Calculated properties

| formula | symmetry | method | compression modulus [GPa] |
|---|---|---|---|
| Al2InB3Sb3As3 | Cm | PET-OMat-S (machine-learned potential) | 60 |